Computed values

With PBE, we obtain for InAl2Sb3 (11-20) (P3m1, no. 156) (4.5 Å film) a calculated band gap of 1.33 eV. Calculations on HfZrSiGeO8 (I-4m2, no. 119) with LDA (remark: doubtful) yield a calculated band gap of 4.88 eV. Calculations on tetragonal barium titanate with WC yield a calculated band gap of 1.88 eV. When BaTiO3 (P4mm) is measured, the band gap is 3.2 eV (tetragonal). With PBEsol, we obtain for ordered In0.8Ga0.2P (R3m, no. 160) a calculated band gap of 0.47 eV. As measured, In0.8Ga0.2P (alloy, F-43m) has a band gap of 1.54 eV (single crystal, 300 K, direct, absorption). Calculations on red lead (Pb3O4) (P4_2/mbc, no. 135) with HSE06 yield a calculated band gap of 2.07 eV. Experiment gives it a band gap of 2.14 eV (red lead). With PBE, we obtain for a sheet of ZrSnS4 a calculated band gap of 0.31 eV. Calculations on Cd3F2Cl4 (I4/mmm, no. 139) with HSE06@PBE yield a calculated band gap of 4.01 eV. With PBE, we obtain for Ta2WPtGe4 (Pm, no. 6) a calculated band gap of 0.00 eV.